Crystal, Symmetry, Case, Functional, Remark, Enthalpy of formation [eV atom⁻¹], observed
AgCu2Zn, P4/mmm, -, PET-OMat-S (machine-learned potential), -, -0.01, -
Co3MoSi5, P3m1, -, RPA@r2SCAN, -, -0.26, -
Co3Mn5V3Zn, P3m1, -, DFT-PBEsol, -, -0.10, -
zinc-blende SZn, -, -, PBEsol+D3(BJ), -, -0.88, "formation enthalpy = -206 kJ/mol (zincblende, 298.15 K)"
Cr2GaN, R3m, FM ordering, AM05, doubtful: it includes the strain energy of another functional's geometry, -0.35, -
GeSiTa4V6, P-3m1, -, DFT (LDA), doubtful: it includes the strain energy of another functional's geometry, -0.30, -
AuZn3Zr2, R-3m, -, PET-OMat-S (machine-learned potential), -, -0.34, -
Hf5SSe3, Cm, -, DFT (LDA), doubtful: it includes the strain energy of another functional's geometry, -1.13, -
Au2SeTa, R-3m, -, hybrid DFT (HSE06), -, 0.34, -
CN2Zn, P63/mmc, -, RPA@r2SCAN, -, -0.02, -
As2NiRuTi2, I-42d, -, BLYP, doubtful: it includes the strain energy of another functional's geometry, -0.60, -
Ti3TaZn2C2, P3m1, -, PET-MAD-S 1.6 (machine-learned potential), -, -0.65, -
AlFe4GaNi2, P-4m2, -, MACE-MPA-0 (machine-learned potential), -, -0.20, -
HgInSb, C2/m, -, hybrid DFT (HSE06), doubtful: it includes the strain energy of another functional's geometry, 0.01, -
ZrVI6, P-31m, -, HSE06+D3(BJ), doubtful: it includes the strain energy of another functional's geometry, -1.37, -
AsGaHNa, P63mc, -, SCAN, doubtful: it includes the strain energy of another functional's geometry, -0.40, -
rhombohedral Sb2Se3, R-3m, -, DFT (r2SCAN), doubtful: it includes the strain energy of another functional's geometry, -0.26, "Sb2Se3 (orthorhombic, Pnma): formation enthalpy = -127 kJ/mol, or -0.263 eV/atom"
Mo4NiRu, P3m1, -, BEEF-vdW, doubtful: it includes the strain energy of another functional's geometry, 0.26, -
In4P, P-3m1, -, DFT (LDA), doubtful: it includes the strain energy of another functional's geometry, -0.01, -
Ga4Ru2TaTi, P4mm, -, DFT (r2SCAN), -, -0.29, -
In3S4, R-3m, -, vdW-DF-cx, -, -0.77, -
GeSiTi2, Pmc21, -, vdW-DF3-opt2, doubtful: it includes the strain energy of another functional's geometry, -0.69, -
FeSb3Te4Y8, R-3m, -, DFT-PBEsol, -, -1.09, -
AgO4VZn, I-4, -, RPA@r2SCAN, -, -1.69, -
S8W3Zr, P-6m2, -, rev-vdW-DF2, -, -1.04, -
YScCS, P63mc, -, PET-OMAD-S (machine-learned potential), -, -1.35, -
Mo7Pt, P4/mmm, -, SevenNet-0 (machine-learned potential), -, -0.10, -
CoFeIn, P63/mmc, -, DFT (r2SCAN), -, 0.22, -
Ru8W, I4/mmm, -, hybrid DFT (HSE06), doubtful: it includes the strain energy of another functional's geometry, 0.13, -
CdGeO4Zn2, P2/m, -, hybrid DFT (HSE06), doubtful: it includes the strain energy of another functional's geometry, -1.04, -
B6Ru12Y, R-3m, -, LDA+SOC, -, -0.21, -
Mg2NiSr, Cmcm, -, LAK, doubtful: it includes the strain energy of another functional's geometry, -0.03, -